crystal & space group & case & functional & result \\
\hline
NbVFe & Imma & +1.2% biaxial strain in the (010) plane & MS0 & D(E) averaged from about 0.2 eV below to about 0.2 eV above E_F 0.973 states/eV per atom \\
BiCa & P63/mmc & -0.8% (0001) biaxial strain & r2SCAN & D(E) averaged from about 0.2 eV below to about 0.2 eV above E_F 0.334 states/eV per atom; average Fermi velocity 7.932 10⁵ m/s; half-trace of the in-plane stress tensor (compression negative) -0.696 GPa \\
Sc2SiAl & Pmma & - & PBEsol & D(E) averaged from about 0.2 eV below to about 0.2 eV above E_F 0.772 states/eV per atom; Voigt–Reuss–Hill shear modulus 49.44 GPa; VRH Young's modulus 124.8 GPa; isotropic Poisson ratio (VRH) 0.262; longitudinal wave speed c_L in a polycrystal 6.745 km/s; transverse wave speed c_T in a polycrystalline solid 3.829 km/s \\
NiCuRu2 & Pmm2 & cell parameters taken from Ru2PtNi & HSE06 & D(E) averaged from about 0.2 eV below to about 0.2 eV above E_F 0.728 states/eV per atom; average Fermi velocity 4.278 10⁵ m/s \\
In2LaNC2 & P-3m1 & - & PBEsol+SOC & D(E) averaged from about 0.2 eV below to about 0.2 eV above E_F 0.780 states/eV per atom \\
Al4PdSi & R-3m & - & revTPSS & D(E) averaged from about 0.2 eV below to about 0.2 eV above E_F 0.314 states/eV per atom \\
SrAu2Sn2 & I4/mmm & - & TPSS & D(E) averaged from about 0.2 eV below to about 0.2 eV above E_F 0.433 states/eV per atom \\
Cu4Mo & I4/m & cell parameters taken from MoNi4 & PBEsol & D(E) averaged from about 0.2 eV below to about 0.2 eV above E_F 0.944 states/eV per atom; Drude plasma energy ħω_p averaged over directions 3.457 eV; bare in-plane plasma frequency ω_p,ab 3.330 eV; free-carrier plasma energy in the c direction 3.698 eV; direction-averaged ρλ 10.98 10⁻¹⁶ Ω m²; ρλ perpendicular to the c-axis 11.45 10⁻¹⁶ Ω m² \\
Be5Cu & F-43m & - & LDA & D(E) averaged from about 0.2 eV below to about 0.2 eV above E_F 0.151 states/eV per atom; Voigt–Reuss–Hill shear modulus 149.2 GPa; VRH Young's modulus 331.7 GPa; elastic stiffness constant C11 340.4 GPa; elastic stiffness constant C12 43.10 GPa; elastic stiffness constant C44 149.6 GPa \\
Ga2Al3PBi4 & R3m & - & optB88-vdW & D(E) averaged from about 0.2 eV below to about 0.2 eV above E_F 0.058 states/eV per atom \\
YLaCd4 & F-43m & - & r2SCAN & D(E) averaged from about 0.2 eV below to about 0.2 eV above E_F 0.754 states/eV per atom \\
Zr2TiRh & P4/mmm & - & r2SCAN & D(E) averaged from about 0.2 eV below to about 0.2 eV above E_F 1.232 states/eV per atom; average Fermi velocity 2.714 10⁵ m/s \\
Al2ScZn & F-43m & - & r2SCAN & D(E) averaged from about 0.2 eV below to about 0.2 eV above E_F 0.624 states/eV per atom; Drude plasma energy ħω_p averaged over directions 7.042 eV; direction-averaged ρλ 7.543 10⁻¹⁶ Ω m² \\
TiYGe & P4/nmm & - & HSE06 & D(E) averaged from about 0.2 eV below to about 0.2 eV above E_F 0.726 states/eV per atom \\
YTi2S & R3m & cell parameters taken from Ti2InS & AM05 & D(E) averaged from about 0.2 eV below to about 0.2 eV above E_F 0.983 states/eV per atom; average Fermi velocity 2.181 10⁵ m/s \\
Mo4TaNb & Cmmm & under +4.5% shear between [100] and [001] & LDA & D(E) averaged from about 0.2 eV below to about 0.2 eV above E_F 0.463 states/eV per atom; energy relative to the unstrained structure 15.12 meV atom⁻¹; σ_shear 6.759 GPa \\